ScInSe3 (P3m1), sheet, 1 layer by PBE+D3(BJ) → mean distance to the nearest neighbour 2.584 Å, height between the outermost atoms 6.688 Å, lattice constant a 3.972 Å
ordered W<sub>0.4</sub>Mo<sub>0.6</sub>(100) surface (C2/m), 12.8-Å-thick slab by GGA-PBEsol → mean distance to the nearest neighbour 2.615 Å, distance between the film's outermost nuclei 11.18 Å, shortest distance between two atoms 2.511 Å
Cu3Au-type MnPt<sub>3</sub>(111) surface, 4.5-Å-thick slab by GGA-PBEsol → mean distance to the nearest neighbour 2.693 Å, distance between the film's outermost nuclei 2.272 Å, shortest distance between two atoms 2.684 Å
corundum-type V2O3 (R-3c), (0001) surface, 4.8 Å film by GGA-PBE → mean distance to the nearest neighbour 1.835 Å, distance between the film's outermost nuclei 3.635 Å, shortest distance between two atoms 1.800 Å
W (Pm-3n), (001) surface, 8.2 Å film by GGA-PBEsol → mean distance to the nearest neighbour 2.517 Å, distance between the film's outermost nuclei 7.244 Å, shortest distance between two atoms 2.361 Å
titanium nickel germanide (TiNiGe<sub>2</sub>) (Pmn2<sub>1</sub>), (110) facet, 9.8-Å-thick slab by GGA-PBE → mean distance to the nearest neighbour 2.446 Å, distance between the film's outermost nuclei 8.022 Å, shortest distance between two atoms 2.326 Å
intermetallic Pt<sub>3</sub>Ni<sub>4</sub>(100) surface (C2/m), 5.3-Å-thick slab by GGA-PBE → mean distance to the nearest neighbour 2.513 Å, distance between the film's outermost nuclei 4.574 Å, shortest distance between two atoms 2.440 Å
Hf<sub>2</sub>IMgN<sub>3</sub>(110) surface (P4/mmm), 6.7-Å-thick slab by GGA-PBE → mean distance to the nearest neighbour 2.307 Å, distance between the film's outermost nuclei 6.789 Å, shortest distance between two atoms 2.122 Å